Simulation summary

formula, system, theory, remark, result
gaseous ZnEt(SMe2), name: (dimethyl sulfide)(ethyl)zinc, ωB97M-V//ωB97X-D3(BJ), not checked against measurements, adiabatic electron affinity (the anion is in loosely held pieces) 0.82 eV
gaseous GaH2(NHMe), name: dihydrido(methylamido)gallium, B2GP-PLYP-D3(BJ)//ωB97X-D3(BJ), not checked against measurements; the ion is at best metastable, adiabatic electron affinity -0.20 eV; anion vertical detachment energy 0.56 eV
gaseous ZrCpCl2, name: dichloro(cyclopentadienyl)zirconium, CCSD(T)//ωB97X-D3(BJ), not checked against measurements; a ground state's spin is unsure, adiabatic electron affinity 0.90 eV; anion vertical detachment energy 1.13 eV
gaseous ZnMePh, name: methyl(phenyl)zinc, B2GP-PLYP-D3(BJ)//ωB97X-D3(BJ), not checked against measurements; the ion is at best metastable, adiabatic electron affinity -0.32 eV; anion vertical detachment energy 0.46 eV
gaseous (CH3)2SiHOSiH(CH2)CH3, -, ωB97M-V//ωB97X-D3(BJ), not checked against measurements, adiabatic electron affinity 1.38 eV
gaseous Sn(acac), name: (acetylacetonato)tin, r2SCAN-D4//ωB97X-D3(BJ), not checked against measurements; a ground state's spin is unsure, adiabatic electron affinity 0.63 eV; anion vertical detachment energy 0.94 eV
gaseous Si(nBu)F2, name: butyldifluorosilicon, r2SCAN-D4//ωB97X-D3(BJ), this method's mean absolute error is over its lab check's limit, adiabatic electron affinity 1.42 eV
gaseous SiCl2(dmp), name: dichloro(3-dimethylaminopropyl)silicon, ωB97M-V//ωB97X-D3(BJ), not checked against measurements, adiabatic electron affinity (the anion is in loosely held pieces) 2.03 eV
gaseous WOI, name: iodooxotungsten, CCSD(T)//ωB97X-D3(BJ), not checked against measurements; a ground state's spin is unsure, adiabatic electron affinity 1.93 eV
gaseous ZrCp(NH2)3, name: triamido(cyclopentadienyl)zirconium, ωB97M-V//ωB97X-D3(BJ), not checked against measurements; more diffuse functions might bind the anion more; the ion is at best metastable, adiabatic electron affinity -0.42 eV; anion vertical detachment energy 0.03 eV
gaseous GaMe2(CH2tBu), name: dimethyl(neopentyl)gallium, PBE0-D3(BJ)//ωB97X-D3(BJ), not checked against measurements; the ion is at best metastable, adiabatic electron affinity -0.04 eV; anion vertical detachment energy 0.79 eV
gaseous SiFBr2I, name: dibromofluoroiodosilane, PBE0-D3(BJ)//ωB97X-D3(BJ), not checked against measurements, adiabatic electron affinity 1.42 eV; anion vertical detachment energy 2.83 eV
gaseous IrCp(CO)(PH3), name: carbonyl(cyclopentadienyl)(phosphine)iridium, B2GP-PLYP-D3(BJ)//ωB97X-D3(BJ), not checked against measurements; the ion is at best metastable; a dipole-bound anion wouldn't show in this basis, adiabatic electron affinity -0.03 eV
gaseous C8H7 (SMILES [CH]=Cc1ccccc1), -, ωB97M-V//ωB97X-D3(BJ), not checked against measurements, adiabatic electron affinity 1.27 eV
gaseous Ni(CO)3(PMe3), name: tricarbonyl(trimethylphosphine)nickel, B2GP-PLYP-D3(BJ)//ωB97X-D3(BJ), not checked against measurements; the double hybrid and the other functionals disagree; spin-contaminated; the ion is at best metastable; a dipole-bound anion wouldn't show in this basis, adiabatic electron affinity -1.35 eV
gaseous SiH3(NSi2H6), name: trisilylamine (TSA), CCSD(T)//ωB97X-D3(BJ), not checked against measurements; the ion is at best metastable, adiabatic electron affinity -0.76 eV; anion vertical detachment energy 0.99 eV